Calculated properties

crystal	symmetry	system	method	remark	result	measured
freestanding (011)-oriented antipolar Pbca Hf0.5Zr0.5O2 thin film with a thickness of 8 cation layers	-	indices based on a 10.0 × 5.2 × 5.1 Å unit cell, layered Hf/Zr ordering, 3 adsorbed H2O per face, 73 Å² surface cell	one-shot HSE06 on r²SCAN+rVV10 orbitals and geometries	the same calculation in r2SCAN+rVV10 missed its lab check	surface energy σ (mean of both faces, relative to the crystal and free H2O at 0 K) 0.48 J m⁻²; E_ads per H2O on the clean slab (negative if exothermic) -1.835 eV	-
Co	P6_3/mmc	(4-1-30) surface, miscut from (10-10), no reconstruction, short first interlayer spacing on the terrace, second-lowest-energy step-edge termination (PBEsol), minimum coordination number 5 at Co	RPBE on rescaled PBEsol geometries	not checked against measurements	surface energy σ 2.34 J m⁻²	Co (Fm-3m): mean surface energy 2.282 J/m² (high temperature, near melting point)
unsupported 2-cation-layer (010) slab cleaved from ferroelectric o-HfO2 (Pca21)	-	c as the polar axis, uptake of 2 H2O per surface in a 26 Å² cell	HSE06 on r²SCAN+rVV10 geometries	the same calculation in r2SCAN+rVV10 missed its lab check	surface energy σ (mean of both faces, relative to the crystal and free H2O at 0 K) -0.06 J m⁻²	-
TiN	Fm-3m	(7 11 9) surface, unreconstructed, vicinal to Ti-ended (111), second lowest-energy edge termination in PBEsol at midway chemical potentials, whose least coordinated atom is Ti with 2 neighbours, stoichiometric	LDA on rescaled PBEsol geometries	not checked against measurements	surface energy σ (chemical potentials midway between the pure elements' limits) 4.35 J m⁻²	-
Ni	Fm-3m	(553) surface, stepped surface with (111) terraces, unreconstructed	PBEsol	not checked against measurements	surface energy σ 2.54 J m⁻²	Ni (Fm-3m): mean surface energy 1.94 J/m² (at melting point, in vacuum, zero creep)
Pbcn SnO2 (001) slab model (α-PbO2 prototype, 3 cation layers, no substrate)	-	Miller indices referred to a 4.7 × 5.7 × 5.2 Å cell, clean surface	PBEsol in Quantum ESPRESSO on r²SCAN+rVV10 geometries	not checked against measurements	surface energy σ (mean of both faces) 1.56 J m⁻²	-
substrate-free alpha-Al2O3 film (R-3c corundum) with (01-12) orientation and 8 layers of cations	-	both surfaces with 1 × (2 Cl in place of one O) per 24 Å² cell each, indexed to a 4.8 Å × 4.8 Å × 13.0 Å cell	r²SCAN+rVV10	not checked against measurements	surface energy σ (mean of both faces, relative to the crystal and free HCl and H2O at 0 K) 1.53 J m⁻²; ΔEf with respect to the bulk α (corundum, R-3c) phase and free HCl and H2O at 0 K 290.7 meV per cation; E(products) − E(reactants) per O replaced by 2 Cl when the clean slab reacts with HCl and liberates H2O -0.993 eV; abs(E_vac(top face) − E_vac(bottom face)) 0.01 eV; IE shift vs. bare film (from bulk Ev, avg. of both faces) 1.82 eV	-
t-ZrO2 (110) slab in vacuum (P42/nmc, 6 cation layers)	-	Miller indices referred to a 3.6 × 3.6 × 5.2 Å cell, 1 HCl adsorbed per 26 Å² surface cell on each side	one-shot HSE06 on r²SCAN+rVV10 orbitals and geometries	not checked against measurements; it may have no barrier to the lower form; only metastable	surface energy σ (mean of both faces, relative to the crystal and free HCl at 0 K) 0.81 J m⁻²; relative energy ΔE taking the bulk m-phase (P21/c) and isolated HCl at 0 K as zero 319.7 meV per cation	-
a free-standing (101) film of 6 cation layers cut from rutile (P42/mnm) GeO2	-	in-plane lattice relaxed, with areas as cut, bare	LDA on r²SCAN+rVV10 geometries	not checked against measurements	surface energy σ (mean of both faces) 1.88 J m⁻²; energy above the bulk P42/mnm rutile phase 453.3 meV per cation; abs(E_vac(top face) − E_vac(bottom face)) 0.00 eV	-
NiSi2	-	(375) surface, structure: fluorite (C1), reconstruction: none, vicinal to: (111), terrace termination: full Si-Ni-Si layer, edge termination: lowest in PBEsol energy at mid-range μ, least coordinated atom: Si (CN 5), Si surplus over bulk and terraces: 1 per period	LDA on rescaled PBEsol geometries	not checked against measurements	surface energy σ (chemical potentials midway between the pure elements' limits) 1.52 J m⁻²	-
freestanding anatase (I41/amd) TiO2 (100) slab with 8 cation layers	-	2×1 cell, 2 × (O → 2 Cl) on each face, 72 Å² cell	PBEsol on r²SCAN+rVV10 geometries	not checked against measurements	surface energy σ (mean of both faces, relative to the crystal and free HCl and H2O at 0 K) 0.24 J m⁻²; E(products) − E(reactants) per O replaced by 2 Cl when the clean slab reacts with HCl and liberates H2O -1.007 eV; abs(E_vac(top face) − E_vac(bottom face)) 0.00 eV	-
free-standing (010) nanosheet of β-Ga2O3 (C2/m) containing 10 layers of cations	-	indexed with a = 12.2 Å, b = 3.0 Å, c = 5.8 Å, clean slab biaxially strained by -2%	r²SCAN on r²SCAN+rVV10 geometries	not checked against measurements	surface energy σ (mean of both faces, relative to the equally strained crystal) 1.51 J m⁻²; energy relative to the bulk β (C2/m) phase without strain 344.7 meV per cation	-